Computed values

Ca₂TaIr₄Si₃ (#115), neutral silicon antisite on the iridium site (SiIr) (site 1 of 3), 30-atom cell, from the pure elements
functional: DFT-PBEsol
energy of formation: 1.85 eV

MgLaNi2Ga2 (P-3m1), neutral Mg-on-Ni antisite, 24-atom cell, from the pure elements
functional: DFT-r2SCAN
energy of formation: 0.98 eV

ZrPdAg (#194), neutral silver antisite on the palladium site (AgPd), 36-atom cell, from the pure elements
functional: mBEEF
remark: doubtful: it includes the strain energy of another functional's geometry
energy of formation: 1.38 eV

AgCr₄AlS₈ (#216), neutral chromium vacancy (VCr), 28-atom cell, from the pure elements
functional: PET-OMat-S (machine-learned potential)
remark: not the ground state
energy of formation: 3.45 eV

BaPt4In (F-43m), neutral Pt vacancy, 24-atom cell, from the pure elements
functional: r²SCAN+SOC
energy of formation: 1.33 eV

LaIr₂Ga₂ (#139), neutral lanthanum antisite on the gallium site (LaGa), 25-atom cell, from the pure elements
functional: DFT-HSE06
remark: doubtful: it includes the strain energy of another functional's geometry
energy of formation: 2.31 eV

GaAl₅P₂As₄ (#156), neutral aluminum antisite on the phosphorus site (AlP) (next to 4 Al), 48-atom cell, from the pure elements
functional: DFT-PBEsol
remark: doubtful
energy of formation: 3.82 eV

Pd2AuSi4 (R-3m), neutral Pd-on-Si antisite (6-fold site), 28-atom cell, from the pure elements
functional: AM05
remark: doubtful: it includes the strain energy of another functional's geometry
energy of formation: 0.06 eV

La₆UO₁₂ (#148), neutral hydrogen at an interstitial site (Hᵢ), 38-atom cell, from the pure elements
functional: DFT-HSE06
remark: doubtful: it includes the strain energy of another functional's geometry
energy of formation: 0.10 eV

RhAgP₂O₈ (#2), neutral silver antisite on the phosphorus site (AgP), 36-atom cell, from the pure elements
functional: SevenNet-0 (machine-learned potential)
energy of formation: 9.70 eV

LaY₂In₆ (#191), neutral yttrium antisite on the indium site (YIn), 27-atom cell, from the pure elements
functional: PET-OMat-S (machine-learned potential)
energy of formation: 0.70 eV

Si₄C₃Ge (#6), neutral germanium vacancy (VGe) (site 2 of 2), 32-atom cell, from the pure elements
functional: DFT (LDA)
remark: doubtful: it includes the strain energy of another functional's geometry
energy of formation: 0.36 eV